First-principles data

crystal & method & remark & reaction threshold energy from thermochemistry at 0 K [eV] \\
\hline
gas-phase dissociative electron attachment e⁻ + SiMe3(CH2tBu) → SiMe3 + CH2tBu⁻ & r2SCAN-D4//ωB97X-D3(BJ) & not checked against measurements & 3.45 \\
dissociative electron attachment to gas-phase Mo(C₆H₆)(CO)₃ producing Mo(C₆H₆)(CO)₂⁻ and CO & B2GP-PLYP-D3(BJ)//ωB97X-D3(BJ) & not checked against measurements & 1.01 \\